{"formula": "Ru substituting for Si at the (110) twin boundary in MnP-type NiSi", "case": "substituting on the most open Si site, one solute atom per 0.68 nm²", "xc": "r²SCAN", "remark": "not checked against measurements", "segregation energy relative to a substitutional site in bulk NiSi (negative = favorable segregation) [eV]": -0.50}